Computed values

With optB88-vdW//r2SCAN+rVV10, we obtain for aniline adsorbed on chlorinated monoclinic HfO2(-111) slab with a terminal Cl density of 2.3 nm⁻² and a bridging Cl density of 6.9 nm⁻² (1.31 nm² periodic slab model) (remark: not checked against measurements; includes the strain of a crowded layer) a molecular adsorption energy (negative if bound) of -0.76 eV.
With r2SCAN+rVV10, we obtain for Mo(CO)6 adsorbed on a full inhibitor layer of butanethiol (bound by BuSH → C4H9S* + ½ H2; 5.6 per nm²) on bare TiN(100) (1.78 nm² cell) (remark: not checked against measurements; its electronic state is in doubt; the reference layer relaxed to a lower form) a molecular adsorption energy (negative if bound) of -0.31 eV.